Calculated properties

| crystal | space group | system | theory | remark | highest zone-center phonon [cm⁻¹] |
|---|---|---|---|---|---|
| BaCrNiAs₂ | I4̄m2 | (100) biaxial strain, ε = +2.4% | PET-OMat-S (machine-learned potential) | without LO-TO splitting | 270 |
| Ba4SeS2Te | Pmmm | +1% uniaxial strain along [001] | GGA-PBEsol | without LO-TO splitting | 191 |
| V₂C | R3̄m | using the Mo₂C cell parameters | GGA-PBEsol | without LO-TO splitting | 672 |
| PdRh₂ | I4/mmm | - | GGA-PBEsol | without LO-TO splitting | 226 |
| BeZn3SeTeS2 | Pmm2 | - | HSE | without LO-TO splitting | 505 |
| FrBaF₃ | R3c | - | HSE | without LO-TO splitting | 373 |
| Pb₂CdS₃ | Immm | - | HSE | without LO-TO splitting | 235 |
| HfNb₃Mo₂N₆ | P3m1 | - | GGA-PBEsol | without LO-TO splitting | 651 |
| hexagonal MgB₂ | - | strained +3% in shear between [11̄00] and [112̄0] | GGA-PBEsol | without LO-TO splitting | 691 |
| BeAg₂TiS₄ | I4̄2m | - | PET-OMat-S (machine-learned potential) | without LO-TO splitting | 466 |
| tetragonal VIr | - | (100) biaxial strain, ε = +1% | MACE-MPA-0 (machine-learned potential) | without LO-TO splitting | 204 |
| Na₂AgAuSe₂ | P6̄m2 | - | r²SCAN | without LO-TO splitting | 185 |
| CsVOBrCl3 | P1 | - | GGA-PBEsol | without LO-TO splitting | 1043 |
| AlSiCN | P3m1 | - | r²SCAN | without LO-TO splitting | 801 |
| Al6PAs4Sb | P3m1 | on the lattice of Ga6PAs4Sb | PET-OMat-S (machine-learned potential) | without LO-TO splitting | 412 |
| TaNb₃Ni₂ | Amm2 | (100) biaxial strain, ε = -0.8% | GGA-PBEsol | without LO-TO splitting | 259 |
| K2NiF4-type Ba₂ZrO₄ | - | external pressure of 12 GPa | r2SCAN+D3(BJ) | without LO-TO splitting | 621 |
| In₂GaAlN₄ | P3m1 | - | GGA-PBEsol | without LO-TO splitting | 745 |
| In₄GaAlAs₆ | P3m1 | - | PET-OMAD-S+D3(BJ) (machine-learned potential) | without LO-TO splitting | 355 |
| SrSnO₃ | Imma | strained +6.75% in shear between [001] and [100] | r2SCAN+D3(BJ)-ATM | without LO-TO splitting | 777 |
| InGaPBi | Cc | - | GGA-PBEsol | without LO-TO splitting | 339 |
| NaLiBe₂P₂ | P3̄m1 | - | r²SCAN | without LO-TO splitting | 675 |
| Y3LiAl2 | P4/mmm | on the lattice of Sc3LiAl2 | PET-MAD-S 1.6 (machine-learned potential) | without LO-TO splitting | 400 |
| Sr3Ca3SnS8 | R-3m | - | r²SCAN | without LO-TO splitting | 274 |